* Cs5LiSbAs in R3m: GGA-PBEsol harmonic mean of the directional hole effective masses 0.931 m0
* Zr₂Sn₂S₇Se in #156: r²SCAN+rVV10 harmonic mean of the directional hole effective masses 0.337 m0, median optical transition energy 5.007 eV
* GaAgKBO₄ in #82: r²SCAN harmonic mean of the directional hole effective masses 1.823 m0
* rhombohedral potassium niobium oxide in #160, -1.5% biaxial strain in the (11-20) plane: SCAN+rVV10 (remark: doubtful) harmonic mean of the directional hole effective masses 1.514 m0
* NaNbS2 in P-6m2, -3% biaxial strain in the (0001) plane, other dimensions held: r²SCAN+D3(BJ) harmonic mean of the directional hole effective masses 0.707 m0, E_strained − E_unstrained 24.78 meV atom⁻¹, mean biaxial stress (tension positive) -8.000 GPa
* ZnLiRbTe₂ in #119, on the lattice of KLiZnTe2: GGA-PBEsol (remark: doubtful) harmonic mean of the directional hole effective masses 0.763 m0
* NaKPH in #156, +3% uniaxial strain along [11-20]: r²SCAN harmonic mean of the directional hole effective masses 1.162 m0, E_strained − E_unstrained 2.482 meV atom⁻¹, uniaxial stress (tension positive) 1.160 GPa
* HfNa₂Cs₂Se₄ in #21: r²SCAN harmonic mean of the directional hole effective masses 1.416 m0
* Mg₆Pb₂Se₄Te₃S in #42, -3% biaxial strain in the (001) plane: r²SCAN harmonic mean of the directional hole effective masses 0.711 m0, E_strained − E_unstrained 6.385 meV atom⁻¹, mean biaxial stress (tension positive) -1.122 GPa
* Hg3Bi2S2Cl8 in C2/m, +1.6% biaxial strain in the (100) plane, other dimensions held: r²SCAN+D3(BJ) harmonic mean of the directional hole effective masses 1.639 m0, E_strained − E_unstrained 2.343 meV atom⁻¹, mean biaxial stress (tension positive) 1.015 GPa
* K2Ga2As3 in P21/c, +2.25% uniaxial strain along [100]: AM05 harmonic mean of the directional hole effective masses 0.360 m0
* Al₄CdSb₄Se in #160: mTASK harmonic mean of the directional hole effective masses 0.281 m0
* nitrogen (N) in #136: rVV10 (remark: doubtful) harmonic mean of the directional hole effective masses 4.823 m0
* C₇H₁₀O₅ in #4, at 3 GPa: rVV10 (remark: doubtful) harmonic mean of the directional hole effective masses 6.257 m0
* Nb₄CdCaO₁₂ in #12: r²SCAN (remark: doubtful) harmonic mean of the directional hole effective masses 1.848 m0
* Ca₅B₃O₉F in #8: GGA-PBEsol (remark: doubtful) harmonic mean of the directional hole effective masses 2.865 m0
* Al₂Te₂S₃ in #12: TASK (remark: doubtful) harmonic mean of the directional hole effective masses 0.310 m0
* CBr₃F₃Ge in #12, on the lattice of CCl3F3Ge: rVV10 harmonic mean of the directional hole effective masses 1.748 m0
* C4H5F3O3 in P-1, at 6 GPa: r²SCAN+D3(BJ)-ATM+SOC harmonic mean of the directional hole effective masses 2.204 m0
* AlN in Fm-3m, +0.75% uniaxial strain along [001]: WC harmonic mean of the directional hole effective masses 0.668 m0
* thortveitite-type magnesium diphosphate: mTASK (remark: doubtful) harmonic mean of the directional hole effective masses 2.388 m0
* AlAgMgSe₃ in #8: mBEEF harmonic mean of the directional hole effective masses 1.032 m0
* PbRuNbLi in #216: DFT-LDA harmonic mean of the directional hole effective masses 0.609 m0, Hill-averaged shear modulus G_H 58.13 GPa, VRH Young's modulus 156.1 GPa, elastic stiffness constant C11 222.5 GPa, elastic stiffness constant C12 136.7 GPa
* Ta₄Li₃CsO₁₂ in #204: vdW-DF-cx harmonic mean of the directional hole effective masses 0.925 m0